Crystal, Symmetry, Theory, Heat of formation [eV atom⁻¹]
BaMg3O4, Cmmm, PBEsol+D3(BJ), -2.7